First-principles data

Calculations on Be-doped polar orthorhombic HfO$_2$ (Pca2₁) with Be on 3.12% of cation sites and charge-compensating vacancies on 1.56% of O sites ((111) film at 0% biaxial strain, one quasi-random Hf31BeO63 cell, uniform polarization reversal with the polar and spacer layers swapping roles) with r2SCAN meta-GGA (remark: not checked against measurements; another path to the same state is lower) yield a polarisation switching barrier of 73.6 meV per formula unit. With HSE06 on r2SCAN+rVV10 geometries, we obtain for hexagonal wurtzite ZnO having Na on 8.33% of its cation sites and compensating vacancies on 4.17% of its O sites (stress-free, one quasi-random Zn44Na4O46 cell, uniform polarization reversal through the layered hexagonal structure) (remark: not checked against measurements) a polarisation switching barrier of 104.7 meV per formula unit. With r2SCAN meta-GGA, we obtain for polar orthorhombic (Pca21) HfO2 with La on 6.25% of the cation sites and H on 3.12% of the anion sites (stress-free, one quasi-random Hf30La2O62H2 cell, uniform polarization reversal through the tetragonal structure) (remark: not checked against measurements; the tetragonal structure is distorted) a polarisation switching barrier of 81.4 meV per formula unit, an end-point energy difference of the switching path (final minus initial) at fixed dopant arrangement of 39.3 meV per formula unit and a ferroelectric polarization P$_s$ along c, half of the total reversal 2P_s of 46.7 μC cm⁻². Calculations on Gd-doped polar orthorhombic HfO$_2$ (Pca2₁) with Gd on 6.25% of cation sites and charge-compensating vacancies on 1.56% of O sites ((001) film at +1% biaxial strain, one quasi-random Hf30Gd2O63 cell, lowest unconstrained path found for polarization reversal in 32 formula units) with DFT-LDA (remark: not checked against measurements; the path passes a structure below both polar states) yield a polarisation switching barrier of 27.7 meV per formula unit. With HSE06 on r2SCAN+rVV10 geometries, we obtain for polar orthorhombic (Pca21) HfO2 with La on 6.25% of the cation sites and Ta on 6.25% of the cation sites ((001) film at -2% biaxial strain, one quasi-random Hf28La2Ta2O64 cell, uniform polarization reversal with the polar and spacer layers swapping roles) (remark: not checked against measurements) a polarisation switching barrier of 58.7 meV per formula unit. Calculations on polar o-phase Hf$_{0.5}$Zr$_{0.5}$O$_2$ (Pca2_1) doped with Sr on 3.12% of cation sites, with 1.56% of the O sites vacant for charge compensation and a further 1.56% vacant uncompensated (stress-free, one quasi-random Zr16Hf15SrO62 cell, uniform polarization reversal with oxygen crossing the cation planes, through Pbcm) with GGA-PBEsol (remark: not checked against measurements) yield a polarisation switching barrier of 143.7 meV per formula unit, an end-point energy difference of the switching path (final minus initial) at fixed dopant arrangement of 6.8 meV per formula unit and a ferroelectric polarization P$_s$ along c, half of the total reversal 2P_s of 65.7 μC cm⁻². With r2SCAN+rVV10, we obtain for Sr and Ti co-doped wurtzite AlN (12.5% and 12.5% of cation sites, respectively) (stress-free, one quasi-random Al36Sr6Ti6N48 cell, uniform polarization reversal through the layered hexagonal structure) (remark: not checked against measurements) a polarisation switching barrier of 216.4 meV per formula unit, an end-point energy difference of the switching path (final minus initial) at fixed dopant arrangement of -5.2 meV per formula unit and a ferroelectric polarization P$_s$ along c, half of the total reversal 2P_s of 123.0 μC cm⁻². Calculations on polar orthorhombic (Pca21) Hf0.5Zr0.5O2 with Y on 6.25% of the cation sites and W on 3.12% of the cation sites (stress-free, one quasi-random Zr15Hf14Y2WO64 cell, uniform polarization reversal through the tetragonal structure) with DFT-LDA (remark: not checked against measurements) yield a polarisation switching barrier of 45.9 meV per formula unit, an end-point energy difference of the switching path (final minus initial) at fixed dopant arrangement of -5.5 meV per formula unit and a ferroelectric polarization P$_s$ along c, half of the total reversal 2P_s of 55.6 μC cm⁻². With HSE06 on r2SCAN+rVV10 geometries, we obtain for wurtzite AlN alloyed with Y at 25% of cation sites, where Y-containing and Y-free basal cation planes alternate (stress-free, Al36Y12N48 cell, uniform polarization reversal through the layered hexagonal structure) (remark: not checked against measurements) a polarisation switching barrier of 190.8 meV per formula unit. With r2SCAN meta-GGA, we obtain for Pca2₁ ZrO$_2$ with Ca on 6.25% and Ta on 12.5% of the cation sites (stress-free, one quasi-random Zr26Ta4Ca2O64 cell, uniform polarization reversal through the tetragonal structure) (remark: not checked against measurements) a polarisation switching barrier of 33.1 meV per formula unit, an end-point energy difference of the switching path (final minus initial) at fixed dopant arrangement of -12.1 meV per formula unit and a ferroelectric polarization P$_s$ along c, half of the total reversal 2P_s of 49.2 μC cm⁻². Calculations on Er-doped polar orthorhombic HfO$_2$ (Pca2₁) with Er on 6.25% of cation sites and charge-compensating vacancies on 1.56% of O sites ((001) film at 0% biaxial strain, one quasi-random Hf30Er2O63 cell, lowest unconstrained path found for polarization reversal in 32 formula units) with r2SCAN+rVV10 (remark: not checked against measurements; the path passes a structure below both polar states) yield a polarisation switching barrier of 34.1 meV per formula unit. Calculations on wurtzite Al0.75Sc0.25N with Si on 6.25% of the cation sites and compensating vacancies on 2.08% of the cation sites ((0001) film at -3% biaxial strain, one quasi-random Al32Sc12Si3N48 cell, uniform polarization reversal through the layered hexagonal structure) with GGA-PBEsol (remark: not checked against measurements) yield a polarisation switching barrier of 452.0 meV per formula unit, an end-point energy difference of the switching path (final minus initial) at fixed dopant arrangement of -2.8 meV per formula unit and a ferroelectric polarization P$_s$ along c, half of the total reversal 2P_s of 132.1 μC cm⁻². Calculations on the polar Pca2₁ phase of Hf$_{0.75}$Zr$_{0.25}$O$_2$ with 6.25 cat.% Ti (stress-free, one quasi-random Hf23Zr7Ti2O64 cell, uniform polarization reversal through the tetragonal structure) with HSE06 on r2SCAN+rVV10 geometries (remark: not checked against measurements) yield a polarisation switching barrier of 59.8 meV per formula unit. Calculations on Mg and Ti co-doped wurtzite AlN (8.33% and 8.33% of cation sites, respectively) ((0001) film at +3% biaxial strain, one quasi-random Al40Mg4Ti4N48 cell, lowest unconstrained path found for polarization reversal in 48 formula units) with HSE06 on r2SCAN+rVV10 geometries (remark: not checked against measurements) yield a polarisation switching barrier of 64.7 meV per formula unit. Calculations on Ca and Ti co-doped wurtzite AlN (8.33% and 8.33% of cation sites, respectively) ((0001) film at -3% biaxial strain, one quasi-random Al40Ca4Ti4N48 cell, uniform polarization reversal through the layered hexagonal structure) with DFT-LDA (remark: not checked against measurements) yield a polarisation switching barrier of 580.0 meV per formula unit, an end-point energy difference of the switching path (final minus initial) at fixed dopant arrangement of 12.6 meV per formula unit and a ferroelectric polarization P$_s$ along c, half of the total reversal 2P_s of 143.4 μC cm⁻². With r2SCAN+rVV10, we obtain for Ca and Ge co-doped wurtzite AlN (4.17% and 4.17% of cation sites, respectively) (stress-free, one quasi-random Al44Ca2Ge2N48 cell, uniform polarization reversal through the layered hexagonal structure) (remark: not checked against measurements) a polarisation switching barrier of 246.4 meV per formula unit, an end-point energy difference of the switching path (final minus initial) at fixed dopant arrangement of 3.0 meV per formula unit and a ferroelectric polarization P$_s$ along c, half of the total reversal 2P_s of 132.9 μC cm⁻². Calculations on polar orthorhombic (Pca21) Hf$_{0.5}$Zr$_{0.5}$O$_2$ with La on 6.25% of the cation sites and H on 3.12% of the anion sites (stress-free, one quasi-random Hf15Zr15La2O62H2 cell, uniform polarization reversal with the polar and spacer layers swapping roles) with r2SCAN meta-GGA (remark: not checked against measurements; another path to the same state is lower) yield a polarisation switching barrier of 71.5 meV per formula unit. With HSE06 on r2SCAN+rVV10 geometries, we obtain for Er-doped polar orthorhombic Hf$_{0.5}$Zr$_{0.5}$O$_2$ (Pca2₁) with Er on 6.25% of cation sites and charge-compensating vacancies on 1.56% of O sites ((111) film at +2% biaxial strain, one quasi-random Hf15Zr15Er2O63 cell, lowest unconstrained path found for polarization reversal in 32 formula units) (remark: not checked against measurements) a polarisation switching barrier of 20.3 meV per formula unit. With DFT-LDA, we obtain for Pca2₁ HfO$_2$ with Sc on 3.12% and P on 3.12% of the cation sites (stress-free, one quasi-random Hf30ScPO64 cell, lowest unconstrained path found for polarization reversal in 32 formula units) (remark: not checked against measurements) a polarisation switching barrier of 41.2 meV per formula unit. Calculations on Cd-doped wurtzite ZnO with Cd on 25% of cation sites ((0001) film at 0% biaxial strain, one quasi-random Zn36Cd12O48 cell, lowest unconstrained path found for polarization reversal in 48 formula units) with r2SCAN meta-GGA (remark: not checked against measurements) yield a polarisation switching barrier of 54.3 meV per formula unit. With r2SCAN meta-GGA, we obtain for La-doped polar orthorhombic HfO$_2$ (Pca2₁) with La on 12.5% of cation sites and charge-compensating vacancies on 3.12% of O sites ((001) film at +2% biaxial strain, one quasi-random Hf28La4O62 cell, lowest unconstrained path found for polarization reversal in 32 formula units) (remark: not checked against measurements; the polar phase is strongly distorted) a polarisation switching barrier of 89.7 meV per formula unit. With GGA-PBEsol, we obtain for Sr and Zr co-doped wurtzite AlN (8.33% and 8.33% of cation sites, respectively) (stress-free, one quasi-random Al40Sr4Zr4N48 cell, uniform polarization reversal through the layered hexagonal structure) (remark: not checked against measurements) a polarisation switching barrier of 216.3 meV per formula unit, an end-point energy difference of the switching path (final minus initial) at fixed dopant arrangement of 23.6 meV per formula unit and a ferroelectric polarization P$_s$ along c, half of the total reversal 2P_s of 122.1 μC cm⁻². Calculations on N/F anion-codoped Pca21 ZrO$_2$, N on 3.12% and F on 3.12% of the anion sublattice (stress-free, Zr32O60N2F2 cell, uniform polarization reversal with oxygen crossing the cation planes, through Pbcm) with DFT-LDA (remark: not checked against measurements) yield a polarisation switching barrier of 137.2 meV per formula unit, an end-point energy difference of the switching path (final minus initial) at fixed dopant arrangement of 8.1 meV per formula unit and a ferroelectric polarization P$_s$ along c, half of the total reversal 2P_s of 64.9 μC cm⁻². With r2SCAN+rVV10, we obtain for Mg and Zr co-doped wurtzite GaN (16.7% and 16.7% of cation sites, respectively) ((0001) film at -2% biaxial strain, one quasi-random Ga32Mg8Zr8N48 cell, lowest unconstrained path found for polarization reversal in 48 formula units) (remark: not checked against measurements) a polarisation switching barrier of 90.0 meV per formula unit.